Calculated properties

Compound & Space group & Case & Theory & Remark & Result \\
\hline
gas-phase dissociation Hf(OMe)4(py) → Hf(OMe)4 + pyridine & - & py: pyridine & B2GP-PLYP-D3(BJ)//ωB97X-D3(BJ) & not checked against measurements & bond dissociation energy (BDE) at 0 K 0.72 eV \\
3C-SiC & F-43m & Mn on Si's site, 3C polytype, charge -1, spin 2, about Cs symmetry, nucleus: Si with 4 C at 1.86 to 1.90 Å, 3.07 Å from the atom with the most spin, mean of 4 alike, the lower in isotropic coupling's size of 2 such & DFT-HSE06 & the isotropic part lacks core polarization & isotropic part of the ²⁹Si hyperfine tensor -7.43 MHz; axial component b of the ²⁹Si hyperfine tensor (A∥ = a + 2b) -0.58 MHz \\
Hf1 O4 Si1 & I4$_1$/amd & substitutional La on the Hf site, charge +1, spin 1, about C1 symmetry, nucleus: Si with 4 O at 1.60 to 1.65 Å, 1.65 Å from the atom with the most spin, mean of 2 alike & PBEsol on HSE06 geometries & the defect's images may have set the spin's place; the isotropic part lacks core polarization & isotropic part of the ²⁹Si hyperfine tensor 9.54 MHz; axial component b of the ²⁹Si hyperfine tensor (A∥ = a + 2b) -0.34 MHz \\
Si-Si bond scission of the C-doped Si model cluster SiF$_3$-SiH$_2$CH$_3$ by HF$_2$⁻ in water & - & 3 further explicit waters, etchant at 1 mol/L, associative path & ωB97M-V/SMD//B3LYP-D4 & this method missed its lab check & Gibbs free energy of the first transition state (Si-F bond formation) relative to the separated reactants at 25 °C 13.3 kJ mol⁻¹; free energy of intermediate 1 (adduct) at 25 °C with respect to the separated reactants -13.2 kJ mol⁻¹; ΔG$_{TS2}$ (Si-F bond forming + H transfer, T = 25 °C, relative to the free reactants) 13.8 kJ mol⁻¹; G(INT2, adduct) − G(separated reactants) at 25 °C 8.0 kJ mol⁻¹; Gibbs energy of the third transition state relative to the separated reactants (Si-Si breaks and 2 H transfers, 25 °C) 73.3 kJ/mol; Gibbs free energy of the product complex relative to the separated reactants at 25 °C -155.1 kJ mol⁻¹ \\
C & Fd$\bar{3}$m & complex formed by a single vacancy and Al on a lattice site, charge -2, spin 1/2, about C2h symmetry, nucleus: C with 4 C at 1.54 to 1.55 Å, 2.47 Å from the atom with the most spin, mean of 4 alike & PBEsol on HSE06 geometries & not a gapped ground state in this method & isotropic HFCC for ¹³C 6.75 MHz; anisotropic ¹³C HFC A$_{aniso}$ (A∥ = A$_{iso}$ + 2A_aniso) 1.32 MHz; net spin within the atom's Voronoi cell 0.009 electrons \\
H_i in a-SnO$_2$ & - & mean over samples & DD-PBE0 + transition-state theory with r²SCAN prefactors & a learned potential made the glass; the activation energy is too high, to judge by measurements on In-Ga-Zn oxides & log D (base 10, D in cm²/s) at 100 °C with E$_F$ pinned at the CBM and trapping in the -1 charge state -18.7; log D (base 10, D in cm²/s) at 200 °C with E$_F$ pinned at the CBM and trapping in the -1 charge state -15.1; log D (base 10, D in cm²/s) at 300 °C with E$_F$ pinned at the CBM and trapping in the -1 charge state -12.7; log D (base 10, D in cm²/s) at 400 °C with E$_F$ pinned at the CBM and trapping in the -1 charge state -11.1 \\
an O vacancy in amorphous In-Zn oxide (In:Zn = 1:3) & - & 153-atom sample no. 1, Fermi level at the conduction band minimum, against ½O2 & DFT-HSE06 & a learned potential made the glass; not checked against measurements & minimum formation energy among the sites for charge +2 1.53 eV \\
amorphous In-Ga-Zn oxide (In:Ga:Zn = 5:1:6) & - & O atom (bonded to 3 In and 1 Zn; 2.61 Å from the defect) at an O vacancy with one H 2.5 Å away (charge -1; as H on metal; the missing O was bonded to 2 In and 2 Zn; the metals nearest to the vacant site are In at 1.6 Å, In at 1.9 Å, In at 2.5 Å, Zn at 2.5 Å and Zn at 2.8 Å) & LAK on r²SCAN geometries & such values missed their lab check; a learned potential made the glass; it may ionize in a larger cell; metals trap two of the electrons, and in HSE06 such forms are almost never as stable as charge +1; includes a lasting rearrangement of the glass & ¹⁷O C_Q 2.63 MHz \\
AlN(10$\bar{1}$0) with coadsorbed NH$_2$ and H, one on each first-layer Al and N atom, respectively & - & adsorbed product of the step N-H* + N-Ta(NH2)4* → (N)2Ta(NH2)3* + NH3 (earlier: TaCl5 binds at N-H and loses Cl as HCl, then NH3 replaces the grafted group's Cl with NH2, releasing HCl (four times)), coverage 1.08 per nm² & r²SCAN on r²SCAN+rVV10 geometries & one NH2 had gained or lost an atom beforehand, which the equation doesn't show; the product may have lower forms & ΔVL on adsorption with respect to the adsorbate-free substrate -0.71 eV \\
gas-phase NH$_3$⁺ formation via e⁻ + TaCl$_5$(NH$_3$) → TaCl$_5$ + NH$_3$⁺ + 2e⁻ & - & - & CCSD(T)//ωB97X-D3(BJ) & not checked against measurements & thermodynamic threshold (T = 0 K) 11.36 eV \\
the gas-phase abstraction Rh(EtCp)(CO)2 + O → Rh(cyclo[C(CHCH3)CHCHCHCH])(CO)2 + OH & - & - & transition-state theory with Eckart tunneling on PBE0-D3(BJ)//ωB97X-D3(BJ) & not checked against measurements; overstated, as the saddle lies below the reactants & log10(k$_∞$/cm³ molecule⁻¹ s⁻¹) at 100 °C -9.2; log10(k$_∞$/cm³ molecule⁻¹ s⁻¹) at 200 °C -9.2; log10(k$_∞$/cm³ molecule⁻¹ s⁻¹) at 300 °C -9.2; log10(k$_∞$/cm³ molecule⁻¹ s⁻¹) at 400 °C -9.3 \\
hydrogen-passivated Si(100)-2×1 surface with a single H on every dimer atom & - & N atom (in C12H30HfN3; bonded to 2 C and Hf; one of 3 alike) of the adsorbed product of the step Si-H* + Hf(NEt2)4 → Si-Hf(NEt2)3* + HNEt2, coverage 0.85 per nm² & PBEsol ΔSCF on r²SCAN+rVV10 geometries & not checked against measurements; the product may have lower forms & N 1s core-level shift (CLS) vs. N bonded to 2 C and Hf in gas-phase TDEAH 0.06 eV \\
alpha-As$_2$Te$_3$ & - & interstitial Ni, in the growth that favours it most, with chemical potentials relative to the elements of -0.86 eV for Ni & r²SCAN+rVV10 with HSE06 band edges & a lower state may be missing; not checked against measurements & formation energy in the +2 charge state with the Fermi level at the valence band maximum 1.02 eV; formation energy in the +1 charge state with the Fermi level at the valence band maximum 1.07 eV; formation energy in the 0 charge state with the Fermi level at the valence band maximum 1.04 eV; defect formation energy E^f for a mid-gap Fermi level 1.04 eV \\
the reaction SiH2I2* → SiH2I* + I* on Si-terminated NbSi2(10-12) precovered with 5.2 I per nm² & - & 1.53 nm² cell & harmonic transition-state theory on rev-vdW-DF2 & this method missed its lab check on clean surfaces' barriers; the surface itself rearranges; a lower path, on which other bonds change too, may exist & log10 k$_{fwd}$ (s⁻¹) at 200 °C 0.7; log10 k$_{fwd}$ (s⁻¹) at 300 °C 2.7; log10 k$_{fwd}$ (s⁻¹) at 400 °C 4.1 \\
Cu on Si's site near the interface of SiO2 on Si(001) & - & 3.6 Å into the Si from interface 1 & DFT-HSE06 & one site in one model; shallow levels aren't counted & thermodynamically stable charge state with the Fermi level at the Si valence band maximum 0.00 e; stable charge state at the Si CBM -1 e \\
(110) ZnF$_2$ surface & - & reaction Zn(acnac)* + F* → Zn vacancy + ZnF(acnac)(g) (acnac = 4-iminopent-2-en-2-olate) at a top Zn atom (originally bonded to 5 F), 1.65 nm² cell & ωB97M-V//r²SCAN+rVV10 & not checked against measurements & ΔE$_{des}$ of the etch product 3.89 eV \\
the gas-phase abstraction GeCl4 + GeH3 → GeCl3 + GeH3Cl & - & - & transition-state theory with Eckart tunneling on ωB97M-V//ωB97X-D3(BJ) & - & log10(k$_∞$/cm³ molecule⁻¹ s⁻¹) at 100 °C -17.6; log10(k$_∞$/cm³ molecule⁻¹ s⁻¹) at 200 °C -16.5; log10(k$_∞$/cm³ molecule⁻¹ s⁻¹) at 300 °C -15.8; log10(k$_∞$/cm³ molecule⁻¹ s⁻¹) at 400 °C -15.3 \\
As1 Ga1 & - & diffusion of interstitial Ni, path: the lowest for long-range travel, charge 0 & DFT-r2SCAN & this method missed its lab check & lowest principal value of the elastic dipole difference, saddle point minus orientation-averaged ground state (positive = expansive) -2.1 eV; middle principal value of the elastic dipole difference between the transition state and the orientational average of the ground state, positive for expansion -1.4 eV; ΔP$_{max}$, largest principal elastic dipole of the transition state after subtracting the orientation-averaged ground-state dipole (positive for dilatation of the crystal) 0.9 eV \\
ZnTe & F-43m & Pb on Zn's site & DFT-HSE06 & - & zero-phonon line for electron capture in charge state +1 1.67 eV; lattice reorganization energy λ (e⁻ capture, initial q = +1) 0.25 eV; mean phonon energy E$_{ph}$ for capture of an electron by the +1 charge state 17 meV; classical barrier for nonradiative electron capture in the +1 charge state 1.98 eV; PL band maximum ħω_max for radiative capture of a CBM electron in charge state +1 1.42 eV; FWHM at 300 K of the luminescence from electron capture by a centre of charge +1 0.27 eV \\
β-Si3N4(0001) with 6.0 F and 6.0 NH per nm² & - & reaction Si* + F* + NH3(g) → Si(NH2)* + HF(g) at a top Si atom (originally bonded to 3 N and 1 F), 1.50 nm² cell & r²SCAN+rVV10 & not checked against measurements & ΔE$_{rxn}$ for the ligand-uptake step 0.95 eV \\
amorphous indium gallium zinc oxide with an atomic ratio of In:Ga:Zn = 1:1:2 & - & O atom (bonded to 1 In and 3 Zn; 3.53 Å from the defect) at an O vacancy (charge 0; the missing O was bonded to 2 In and 2 Zn; nearest metals Zn at 1.6 Å, In at 1.9 Å, In at 2.4 Å, Zn at 2.6 Å and Ga at 3.3 Å) & DFT-r2SCAN & not checked against measurements; a learned potential made the glass; with the core hole its sign may differ & initial-state O 1s binding energy relative to the average for oxygen in the defect-free film 0.03 eV; O 1s binding energy shift in the initial-state approximation, relative to the same atom without the defect -0.13 eV \\
HfF4(-111) & - & reaction Hf(OCH3)3* + F* + CH3OH(g) → Hf(OCH3)4* + HF(g) at a top Hf atom (originally bonded to 6 F), 1.78 nm² cell & rev-vdW-DF2//r²SCAN+rVV10 & not checked against measurements; a state may be metastable & ΔE$_{rxn}$ for the ligand-uptake step 0.44 eV \\
free-standing (211) slab of antipolar orthorhombic (Pbca) Hf$_{0.5}$Zr$_{0.5}$O$_2$ with 5 cation layers & - & indexed on a 10.0 × 5.2 × 5.1 Å cell, Hf and Zr in alternate planes, with 3 HF taken up on each face per 90 Å² cell & one-shot HSE06 on r²SCAN+rVV10 orbitals and geometries & not checked against measurements; sensitive to the arrangement of H; the k-mesh can miss a band edge & χ (from bulk CBM, face with higher E$_{vac}$) 2.98 eV; E$_{vac}$ − E$_{CBM}$(bulk) at the face with the lower vacuum level 2.29 eV \\
amorphous indium gallium zinc oxide with an atomic ratio of In:Ga:Zn = 3:2:1 & - & Zn atom (bonded to 5 O at 1.92 to 2.37 Å), defect-free, quenched sample 8 & r²SCAN with semicore states & such values missed their lab check; a learned potential made the glass & electric quadrupole interaction constant C_Q(⁶⁷Zn) 14.2 MHz \\